Calculated properties

Calculations on the (110) surface of Ga2SnTe [I-42d] (10.9 Å film) with DFT-PBEsol yield an ionization potential of 4.43 eV.

With DFT-PBEsol, we obtain for a neutral B-site vacancy in Rh₂BaB₂ [I4/mmm] (25-atom simulation cell, with respect to the elemental phases) a defect formation energy of 1.76 eV.

Calculations on MnLiCs₂O₄ [Cmc2₁] with hybrid DFT (HSE06) yield a lattice constant a of 5.991 Å, a lattice constant b of 12.27 Å and a lattice constant c of 8.206 Å.

Calculations on the (1 1 0) surface plane of CuY₃O₆ [P-1] (8.6-Å-thick slab) with SevenNet-l3i5 (machine-learned potential) yield a surface energy of 0.99 J/m².

With CAM-B3LYP, we obtain for SnLa₂SrO₆ [P2₁/c] a calculated widest gap near the Fermi level of 6.418 eV and a calculated gap between filled and empty levels of 6.418 eV.

Calculations on Sn substituting for Bi in SrBi2O4 [R-3m] (1 in 8) with rVV10 (remark: doubtful: the moment doesn't fit the electron count, so bands are partly filled on this k-mesh) yield a net spin moment of the cell of 0.556 μB and a largest spin moment on one atom of 0.025 μB.

Calculations on NbYN₂ [P6₃/mmc] with DFT (r2SCAN) (remark: doubtful: the average over energy may be far from the value at the Fermi level itself, and can even change the other way) yield a density of states within about 0.4 eV of the Fermi level of 0.022 states/eV per atom.

With DFT-PBEsol, we obtain for FeVTa₆ [I4/mmm] (remark: without LO-TO splitting) a top optical phonon of 265 cm⁻¹.

Calculations on AlPd₂Sr [R-3m] with optPBE-vdW yield a density of states within about 0.2 eV of the Fermi level of 0.458 states/eV per atom and a mean Fermi velocity of 6.347 10⁵ m/s.

With DFT (r2SCAN), we obtain for the (0 1 0) surface plane of copper metagermanate (CuGeO₃) [P2₁/c] (10.1-Å-thick slab) (remark: doubtful: two programs disagree under PBEsol) a surface energy of 1.31 J/m².

Calculations on neutral antisite Zr on the Pt sublattice (5-fold site) in Pt₂ZrSi₂ [P4/nmm] (40-atom simulation cell, with respect to the elemental phases) with hybrid DFT (HSE06) (remark: doubtful: it includes the strain energy of another functional's geometry) yield a defect formation energy of 3.92 eV.

Calculations on a neutral Al-site vacancy (next to 12 Al, 1 La and 1 Rh) in Al₁₁RhLa [P-1] (26 atoms/cell) with r²SCAN+rVV10 yield a density of states within about 0.4 eV of the Fermi level of 0.385 states/eV per atom.